Crystal, Space group, System, Theory, Remark, ¹⁷⁷Hf isotropic hyperfine parameter a_iso [MHz], Axial part (A∥ − A_iso)/2 of the ¹⁷⁷Hf hyperfine tensor [MHz]
monoclinic HfO2, P21/c, "Nb on Hf's site next to S on O's site, charge 0, spin 1/2, on the O site with 3 Hf at a mean 2.08 Å, about C1 symmetry, nucleus: Hf with 7 O at 2.04 to 2.23 Å, 3.49 Å from the atom with the most spin", r2SCAN on HSE06 geometries, hardly checked against measurements for such a metal; the isotropic part lacks core polarization, 11.4, 0.38